Crystal	Case	Functional	Remark	Result
gaseous TaEtCl⁻	triplet, anion of: chloro(ethyl)tantalum	ωB97X-D3(BJ)	a ground state's spin is unsure	center-to-ligand Ta-C separation 2.158 angstrom; internuclear separation R(Ta–Cl) 2.379 angstrom; C-Ta-Cl bond angle 158 deg
TS2 of aqueous Si-N scission by HF$_2$⁻ (silicon nitride modeled as the cluster Si(OH)$_3$-NHSiH$_3$)	3 further explicit waters, etchant at 1 mol/L, associative path; at this point: 2 H transfers	B3LYP-D4/C-PCM	-	d(Si–N) for the bond to the leaving group 1.823 angstrom; magnitude of the imaginary wavenumber 863 cm⁻¹
AlClI$_3$ on the Al-terminated (001) surface of θ-phase CuAl$_2$	-	r2SCAN+rVV10//rev-vdW-DF2	the same calculation in rev-vdW-DF2 missed its lab check; an adsorbate has partly split; some starts fell apart, so it may be short-lived	ΔE$_{form}$ (ref. Al(s), HCl(g), HI(g), H$_2$(g)) -6.51 eV
amorphous HfO2 with 6.7 OH per nm², then modified (OH replaced by F: 0.8 per nm²)	recoil ejection of HfF from the surface, center-of-mass impulse on HfF along the outward normal, with its Hf atom 1.67 Å below the highest atom and 6 Hf-O bonds to the substrate, cell area 1.19 nm², T = 0 K	r2SCAN molecular dynamics	not checked against measurements; may be off, as the trajectory didn't conserve energy well; the fragment may still share charge with the slab where its flight was stopped; a learned potential made the glass	estimated final outward KE of escaped HfF(OH)$_4$ following a recoil of 15.4 eV 0.23 eV